First-principles data

compound & system & method & remark & result \\
\hline
amorphous InGaZnO_x (In/Ga/Zn molar ratio 3/1/1) & O atom (neighbours Ga at 1.87 Å (which has 5 O), In at 2.03 Å (5 O), In at 2.03 Å (6 O)), defect-free, quenched sample 7, 1 eV broadening, energy scale calibrated to ZnO's measured peak & LAK with a full core hole on r²SCAN geometries & not checked against measurements; a learned potential made the glass & peak cross-section of the O K-edge absorption (1st of 4 peaks) 0.71 Mb; peak cross-section of the O K-edge absorption (2nd of 4 peaks) 0.62 Mb; peak cross-section of the O K-edge absorption (3rd of 4 peaks) 0.83 Mb; peak cross-section of the O K-edge absorption (4th of 4 peaks) 0.37 Mb \\
amorphous oxide of Ga and Zn in the atomic ratio 2:1 & O atom (neighbours Ga at 1.83 Å (which has 4 O), Ga at 1.85 Å (4 O), Zn at 1.97 Å (4 O)), defect-free, quenched sample 5, 1 eV broadening, energy scale calibrated to ZnO's measured peak & LAK with a full core hole on r²SCAN geometries & not checked against measurements; a learned potential made the glass & peak cross-section of the O K-edge absorption (1st of 2 peaks) 1.09 Mb; peak cross-section of the O K-edge absorption (2nd of 2 peaks) 0.35 Mb \\
amorphous InGaZnO_x (In/Ga/Zn molar ratio 2/1/3) & O atom (neighbours Zn at 1.94 Å (which has 4 O), In at 2.04 Å (5 O), In at 2.05 Å (5 O); 3.08 Å from the defect) at an O vacancy (charge 0; the missing O was bonded to 2 In and 1 Zn; nearest metals Zn at 1.7 Å, In at 1.9 Å, In at 2.1 Å, In at 3.3 Å and Zn at 3.5 Å), 1 eV broadening, energy scale calibrated to ZnO's measured peak & LAK with a full core hole on r²SCAN geometries & not checked against measurements; a learned potential made the glass; it may ionize in a larger cell & peak cross-section of the O K-edge absorption (1st of 2 peaks) 0.63 Mb; peak cross-section of the O K-edge absorption (2nd of 2 peaks) 0.88 Mb \\
amorphous InGaZnO_x (In/Ga/Zn molar ratio 10/1/1) & O atom (neighbours In at 2.07 Å (which has 5 O), In at 2.08 Å (5 O), In at 2.17 Å (6 O); 2.62 Å from the defect) at an O vacancy (charge 0; the missing O was bonded to 3 In and 1 Zn; nearest metals In at 2.1 Å, In at 2.1 Å, Zn at 2.6 Å, In at 2.9 Å and Zn at 3.7 Å), 1 eV broadening, energy scale calibrated to ZnO's measured peak & r²SCAN with a full core hole & not checked against measurements; a learned potential made the glass & peak cross-section of the O K-edge absorption (1st of 2 peaks) 1.05 Mb; peak cross-section of the O K-edge absorption (2nd of 2 peaks) 0.78 Mb \\
amorphous InGaZnO4 of low density (5.24 g/cm³) & O atom (neighbours Zn at 1.92 Å (which has 4 O), In at 2.07 Å (4 O), In at 2.12 Å (4 O); 1.87 Å from the defect) at an O vacancy (charge +2; the missing O was bonded to 1 In, 1 Ga and 1 Zn; nearest metals Zn at 1.8 Å, In at 2.3 Å, Ga at 2.5 Å, Ga at 3.5 Å and In at 4.0 Å), 1 eV broadening, energy scale calibrated to ZnO's measured peak & r²SCAN with half a core hole & not checked against measurements; a learned potential made the glass; includes a lasting rearrangement of the glass & peak cross-section of the O K-edge absorption (1st of 2 peaks) 1.06 Mb; peak cross-section of the O K-edge absorption (2nd of 2 peaks) 0.52 Mb \\
amorphous oxide of In and Zn in the atomic ratio 2:1 & O atom (neighbours Zn at 2.18 Å (which has 4 O), In at 2.21 Å (6 O), In at 2.23 Å (5 O), In at 2.28 Å (6 O)), defect-free, quenched sample 5, 1 eV broadening, energy scale calibrated to ZnO's measured peak & LAK with a full core hole on r²SCAN geometries & not checked against measurements; a learned potential made the glass & peak cross-section of the O K-edge absorption (1st of 3 peaks) 1.00 Mb; peak cross-section of the O K-edge absorption (2nd of 3 peaks) 0.60 Mb; peak cross-section of the O K-edge absorption (3rd of 3 peaks) 0.42 Mb \\
amorphous oxide of In and Zn in the atomic ratio 1:2 & O atom (neighbours Zn at 1.98 Å (which has 5 O), Zn at 1.98 Å (4 O), In at 2.14 Å (5 O), In at 2.17 Å (5 O)), defect-free, quenched sample 3, rearranged to a lower form, 1 eV broadening, energy scale calibrated to ZnO's measured peak & r²SCAN with a full core hole & not checked against measurements; a learned potential made the glass & peak cross-section of the O K-edge absorption (1st of 3 peaks) 1.17 Mb; peak cross-section of the O K-edge absorption (2nd of 3 peaks) 0.74 Mb; peak cross-section of the O K-edge absorption (3rd of 3 peaks) 0.54 Mb \\
amorphous oxide of Ga and Zn in the atomic ratio 1:2 & O atom (of a hydroxyl; neighbours Zn at 2.00 Å (which has 4 O), Zn at 2.05 Å (4 O), Zn at 2.34 Å (5 O); H at 0.981 Å; 0.98 Å from the defect) at interstitial H (charge +1; as a hydroxyl; nearest metals Zn at 2.3 Å, Zn at 2.4 Å, Ga at 2.6 Å, Zn at 2.7 Å and Zn at 3.1 Å), 1 eV broadening, energy scale calibrated to ZnO's measured peak & r²SCAN with a full core hole & not checked against measurements; a learned potential made the glass; includes a lasting rearrangement of the glass & peak cross-section of the O K-edge absorption (1st of 3 peaks) 1.38 Mb; peak cross-section of the O K-edge absorption (2nd of 3 peaks) 1.35 Mb; peak cross-section of the O K-edge absorption (3rd of 3 peaks) 0.39 Mb \\
amorphous In-Ga oxide (In:Ga = 2:1) & O atom (neighbours In at 2.02 Å (which has 5 O), In at 2.05 Å (5 O), In at 2.19 Å (6 O); 2.14 Å from the defect) at an O vacancy (charge +2; the missing O was bonded to 4 In; nearest metals In at 2.3 Å, In at 2.3 Å, In at 2.5 Å, In at 2.7 Å and Ga at 3.8 Å), 1 eV broadening, energy scale calibrated to ZnO's measured peak & LAK with a full core hole on r²SCAN geometries & not checked against measurements; a learned potential made the glass & peak cross-section of the O K-edge absorption (1st of 3 peaks) 1.02 Mb; peak cross-section of the O K-edge absorption (2nd of 3 peaks) 0.59 Mb; peak cross-section of the O K-edge absorption (3rd of 3 peaks) 0.52 Mb \\
amorphous InGaZnO_x (In/Ga/Zn molar ratio 3/2/1) & mean spectrum of 8 random O atoms, defect-free, quenched sample 1, 1 eV broadening, energy scale calibrated to ZnO's measured peak & r²SCAN with a full core hole & not checked against measurements; a learned potential made the glass & peak cross-section of the O K-edge absorption (1st of 2 peaks) 0.83 Mb; peak cross-section of the O K-edge absorption (2nd of 2 peaks) 0.76 Mb \\
amorphous In-Zn oxide (In:Zn = 5:1) & O atom (of a hydroxyl; neighbours In at 2.10 Å (which has 4 O), In at 2.29 Å (6 O), In at 2.38 Å (6 O); H at 1.002 Å; 1.0 Å from the defect) at interstitial H (charge +1; as a hydroxyl; nearest metals In at 2.5 Å, In at 2.7 Å, In at 2.8 Å, In at 2.8 Å and In at 2.9 Å), 1 eV broadening, energy scale calibrated to ZnO's measured peak & r²SCAN with half a core hole & not checked against measurements; a learned potential made the glass & peak cross-section of the O K-edge absorption (1st of 2 peaks) 0.80 Mb; peak cross-section of the O K-edge absorption (2nd of 2 peaks) 1.61 Mb \\
amorphous oxide of Ga and Zn in the atomic ratio 1:1 & O atom (neighbours Ga at 1.83 Å (which has 4 O), Ga at 1.92 Å (5 O), Zn at 1.93 Å (5 O)), defect-free, quenched sample 1, 1 eV broadening, energy scale calibrated to ZnO's measured peak & r²SCAN with half a core hole & not checked against measurements; a learned potential made the glass & peak cross-section of the O K-edge absorption (1st of 4 peaks) 1.17 Mb; peak cross-section of the O K-edge absorption (2nd of 4 peaks) 1.03 Mb; peak cross-section of the O K-edge absorption (3rd of 4 peaks) 0.85 Mb; peak cross-section of the O K-edge absorption (4th of 4 peaks) 0.56 Mb \\